Within HSE06, cubic pyrochlore yttrium pyrogermanate is found to have a calculated minimum direct band gap of 5.25 eV and a calculated band gap including spin-orbit coupling of 5.14 eV.

Within HSE06, Mg3Nb2O8 in #166 is found to have a calculated electronic band gap of 6.07 eV.

Sr15Ge16IrO48 in #121 was studied in r2SCAN (remark: the magnetic order is undecided), where its maximum on-site magnetic moment equals 2.05 μ_B, its Js equals 0.04 T and its energy by which FM order is favored over the best competing order equals 0.0 meV per magnetic atom.

Within r²SCAN+U, NiGeTeO6 in #163 is found to have a formation energy from the elements of -1.43 eV atom⁻¹.

Within r2SCAN, MoCoP in #62 is found to have an atomic volume of 11.9 Å^3/atom.

Cd4ZnS5 in #160 was studied in HSE06, where its calculated electronic band gap equals 2.20 eV.

Ba2Lu2O5 in #46 was studied in r2SCAN, where its bulk elastic modulus equals 98 GPa.

Within r²SCAN+U, columbite-type nickel metavanadate in #60 (remark: the magnetic order is undecided) is found to have a maximum on-site magnetic moment of 1.67 μ_B, a Js of 0.26 T and an energy by which FM order is favored over the best competing order of 0.0 meV per magnetic atom.

Within vdW-DF-cx, Ca3TeO6 in P21/c is found to have a total magnetic moment per atom of 0.00 Bohr magnetons per atom.

The (001) surface of HfNb2Re in Immm was studied in RPBE, where its RPBE ΔE_ads(*H) equals -0.935 eV.

Within r²SCAN+rVV10, AgTe2(100) surface in #205 is found to have a surface energy σ of 0.34 J/m2.

A neutral S-site vacancy (V_S) in Sc4Te5S in #12 (S-rich) was studied in r²SCAN+rVV10, where its formation energy E_f equals 4.79 eV.

Within LDA, Hf4Zr3N8 in #12 is found to have a mass density of 10.23 g cm⁻³, a formation energy ΔEcp relative to the most competing phases of 18 meV per atom and a N(EF) of 0.20 per eV per atom.

Within r²SCAN+rVV10, InSbTe3 in #160 is found to have a minimum anti-site pair energy of -0.09 eV.

Within r2SCAN, Ga8RuTa7F48 in P1 is found to have a calculated electronic band gap of 1.06 eV.

CsAu3Si2 in #191 was studied in r2SCAN, where its formation energy from the elements equals -0.09 eV atom⁻¹.

Within r2SCAN, Ca2AlVO5 in #46 is found to have a mass density of 3.69 g cm⁻³, a formation energy ΔEcp relative to the most competing phases of -12 meV per atom and a crystal binding energy relative to isolated atoms of 6.10 eV atom⁻¹.

Within HSE06, YPaO4 in #141 is found to have a calculated electronic band gap of 4.49 eV.

Mn3Ga2O8 in #12 was studied in r²SCAN+U+rVV10, where its bulk elastic modulus equals 178 GPa.

Within r2SCAN, VAl8 in #139 is found to have an atomic volume of 15.7 Å^3/atom.

In5P3Te3 in #25 was studied in the study of doping limits (r²SCAN, against HSE06's band edges), where its n-type Fermi-level pinning position below the conduction band edge equals -0.35 eV and its p-type pinning energy relative to the VBM equals -0.39 eV.

Within HSEsol, Ag16BiGa7Al8Se32 in #82 is found to have an atomic volume of 24.5 Å^3/atom.

SrPrCuSe3 in Pnma was studied in a search for surface states (r²SCAN) (remark: may differ on a face or cut of like energy; 4f levels left out), where its calculated intrusion of empty surface bands into the bulk gap equals 0.00 eV, its calculated extent of occupied surface states into the band gap equals 0.80 eV and its calculated energy range of the band gap covered by surface states equals 0.80 eV.

Within HSE06, Li3Nd3Mo2O12 in Ia-3d (remark: 4f levels left out) is found to have a calculated electronic band gap of 3.92 eV.